Calculations on Cu2SiSe3 in Cc with r2SCAN yield a median optical excitation energy of 3.839 eV.
With r2SCAN, we obtain for AuBi2S3F in P21/m a median optical excitation energy of 2.727 eV.
Calculations on In3Al2NSb4 in C2 with r2SCAN yield a median optical excitation energy of 3.071 eV.
With TASK, we obtain for MgSrO4 in C2 (+1.5% equibiaxial strain in (100)) a median optical excitation energy of 11.72 eV.
Calculations on SrP3 in C2/m (under 3 GPa pressure) with mBJ yield a median optical excitation energy of 4.429 eV.
With PBEsol, we obtain for zincblende MgTe (uniaxial ε_[111] = -4.5%, ε_⊥ = 0) a median optical excitation energy of 4.961 eV, an E(ε) − E(0) of 13.05 meV atom⁻¹ and a uniaxial tensile stress (negative in compression) of -2.671 GPa.
Calculations on cubic SnTe (uniaxially strained by +1% along [111]) with mBJ yield a median optical excitation energy of 1.576 eV.
Calculations on SiH4 in C2/c (under 4 GPa pressure) with r²SCAN+D3(BJ) yield a median optical excitation energy of 8.759 eV.
With r²SCAN+D3(BJ), we obtain for HfZrS6 in Pm a median optical excitation energy of 5.618 eV.
Calculations on CuAu-ordered InCuS2 (uniaxially strained by +1% along [110]) with r2SCAN yield a median optical excitation energy of 4.517 eV, an E(ε) − E(0) of 0.254 meV atom⁻¹ and a uniaxial tensile stress (negative in compression) of 0.448 GPa.
With r2SCAN, we obtain for Al3B3N3SbP2 in P31m (+1.5% biaxial strain in the (0001) plane) a median optical excitation energy of 5.785 eV, an E(ε) − E(0) of 6.734 meV atom⁻¹ and an average in-plane normal stress (+ tensile, − compressive) of 5.800 GPa.
With r2SCAN, we obtain for HgCdAu4Br8 in Amm2 (fixed Ag4CdHgBr8 cell) a median optical excitation energy of 6.163 eV.
Calculations on YSeH in P-6m2 with SCAN yield a median optical excitation energy of 5.510 eV.
With rev-vdW-DF2, we obtain for BiSeCl in P21/m a median optical excitation energy of 3.871 eV.
With PBEsol, we obtain for Ag2InGaO4 in P-31m a median optical excitation energy of 4.926 eV and an energy relative to the ordered P-3m1 structure of -26.42 meV atom⁻¹.
With HLE16, we obtain for CS2 in Cmce (-0.8% biaxial strain in the (001) plane) a median optical excitation energy of 4.299 eV.
With r2SCAN, we obtain for SnPbK2GeSe4 in Cm a median optical excitation energy of 3.926 eV.
Calculations on AlAgGeS4 in I-4 with mBJ yield a median optical excitation energy of 7.218 eV.
With rev-vdW-DF2, we obtain for orthorhombic GeTe a median optical excitation energy of 1.300 eV.